Simulation summary

Compound, Symmetry, Theory, Result
monoclinic Rb2NbI4Cl2, No. 12, r²SCAN+rVV10, electron mass (at 5° from [10−1]) 2.5 m_e; electron mass (at 30° from the normal to the ab plane) 4.2 m_e; electron mass (along b) 7.0 m_e
rhombohedral ZrHTeBr, No. 160, r²SCAN+rVV10, electron mass (in the ab plane) 1.1 m_e; electron mass (along c) 0.55 m_e
tetragonal WMo2O6, No. 136, r²SCAN+U, electron mass (in the ab plane) 1.0 m_e; electron mass (along c) 1.1 m_e
C22H17P, P21, r²SCAN+rVV10, electron mass (along b) 0.76 m_e